Calculated properties

- layered hexagonal (held flat) AlN with Li on 8.33% of the cation sites and P on 8.33% of the cation sites, stress-free, one quasi-random Al40Li4P4N48 cell: r²SCAN+rVV10 (remark: not checked against measurements) total energy relative to the wurtzite structure 155.6 meV per formula unit
- layered h-Al0.67Sc0.33N (constrained flat) doped with 8.33 cat.% Ti and with C on 8.33% of the anion sites, stress-free, one quasi-random Al28Sc16Ti4C4N44 cell: LDA (remark: not checked against measurements) total energy relative to the wurtzite structure 18.0 meV per formula unit
- zinc blende AlN with Li on 8.33% of the cation sites and Ti on 16.7% of the cation sites, stress-free, one quasi-random Al36Ti8Li4N48 cell: r²SCAN+rVV10 (remark: not checked against measurements) total energy relative to the wurtzite structure 103.6 meV per formula unit
- rock salt GaN with P on 2.08% of the anion sites, stress-free, Ga48PN47 cell: LDA (remark: the same calculation in r2SCAN+rVV10 missed its lab check) total energy relative to the wurtzite structure 897.4 meV per formula unit
- Ga-Gd codoped zincblende AlN with 4.17% and 4.17% of the cations replaced, respectively, stress-free, one quasi-random Al44Ga2Gd2N48 cell: HSE06 on r²SCAN+rVV10 geometries (remark: not checked against measurements) total energy relative to the wurtzite structure 53.8 meV per formula unit
- B1-phase ZnO with Mn occupying 8.33% of cation sites, stress-free, one quasi-random Zn44Mn4O48 cell: r²SCAN (remark: the same calculation in r2SCAN+rVV10 missed its lab check; a structure has almost no gap, so the k-mesh may be too coarse) total energy relative to the wurtzite structure 188.7 meV per formula unit
- vacancy-compensated La-doped rocksalt ZnO (La on 4.17% and vacancies on 2.08% of all cation sites), stress-free, one quasi-random Zn45La2O48 cell: r²SCAN+rVV10 (remark: this method missed its lab check) total energy relative to the wurtzite structure 148.6 meV per formula unit
- magnesium and tin co-doped GaN, hexagonal BN-like polymorph with planarity enforced, 4.17% and 4.17% of cation sites respectively, stress-free, one quasi-random Ga44Mg2Sn2N48 cell: GGA-PBEsol (remark: not checked against measurements) total energy relative to the wurtzite structure 430.4 meV per formula unit